Simulation summary

Formula & Symmetry & Theory & Remark & Result \\
\hline
W$_3$VS$_7$Se & No. 156 & DFT (LDA) & - & electronic density of states near the Fermi level (within about 0.4 eV) 0.208 states/eV per atom; DOS spin polarization near E$_F$ -8.83 %; max. atomic spin moment m$_s$ 0.360 μ_B \\
Ti$_4$Ni$_7$Ga$_2$ & No. 55 & DFT-PBE & - & max. atomic spin moment m$_s$ 0.000 μ_B \\
SiSn & No. 186 & GW (G0W0@PBE) & - & calculated electronic band gap 0.60 eV \\
GeSc$_2$Sb$_2$Te$_7$ & No. 156 & DFT (LDA) & doubtful: it includes the strain energy of another functional's geometry & formation energy -0.57 eV per atom \\